{"compound": "hydrogen-terminated Si(111) surface", "system": "reaction SiHCl3(g) + H* → SiHCl2* + HCl(g) (exchange with a surface group; the two bonds swap partners) at a surface Si atom, 1.15 nm² cell", "method": "transition-state theory on HSE06-D3(BJ)//r2SCAN+rVV10", "remark": "not checked against measurements", "log10 of the rate of crossing the barrier in s⁻¹ (from the gas at 1 Torr, per free site, 400 °C)": -11.7, "log10 of the rate of crossing the barrier in s⁻¹ (from the gas at 1 Torr, per free site, 600 °C)": -8.6, "log10 of the rate of crossing the barrier in s⁻¹ (from the gas at 1 Torr, per free site, 800 °C)": -6.6, "log10 of the rate of crossing the barrier in s⁻¹ (from the gas at 1 Torr, per free site, 1000 °C)": -5.1, "log10 of the rate constant of crossing the barrier in s⁻¹ (from the adsorbed state, 400 °C)": -3.3, "log10 of the rate constant of crossing the barrier in s⁻¹ (from the adsorbed state, 600 °C)": 0.3}